- GdZn15GaGe15As24P8 (No. 1): hybrid DFT (HSE06) computed band gap Eg 1.22 eV
- Bi3AsO6 (No. 2): a learned potential, on slabs that it relaxed and DFT didn't weighted surface energy ⟨γ⟩ from the Wulff construction (slabs optimised with an ML potential, not with DFT) 0.34 J/m², fractional contribution of the dominant facet family to the Wulff surface area, using MLFF-relaxed rather than DFT-relaxed slabs 31 %, Wulff shape flatness (MLIP-relaxed slabs, no DFT relaxation) 1.27, equilibrium crystal shape (ECS) elongation from MLFF-relaxed slabs without DFT relaxation 2.1, sphericity Ψ of the Wulff construction from slabs optimized with a machine-learned interatomic potential and not with DFT 0.80
- Na2Mo7N12 (Cm), (001) surface: DFT (r2SCAN) γ_surf 0.77 J/m²
- Ni6AuGe (No. 123): DFT (r2SCAN) magnetic moment per atom 0.33 Bohr magnetons per atom